Computed values

compound & space group & case & method & substitution energy [eV] \\
\hline
Ta2O5 & Pbam & Zr substituting for Ta, 1 in 8 & PET-OMat-S+D3(BJ) (machine-learned potential) & 0.58 \\